DFT (PBEsol) run on ScGaN2 (R-3m) finished: calculated widest gap near the Fermi level = 1.403 eV, calculated gap between filled and empty levels = 1.403 eV